DFT results

tetragonal calcium chloride, P = 3 GPa
functional: SCAN
calculated direct gap E_g,dir: 5.925 eV
measured: CaCl2 (Pnnm) at ambient pressure: band gap = 10.5 eV (single crystal, XPS and quantum yield)